When HNEt2 adsorbed on a free monolayer of MoS2 (coverage 0.72 per nm², intact) is calculated with r2SCAN+rVV10, the min. nonbonded d(H···S), H in adsorbate, S in surface is 2.86 Å.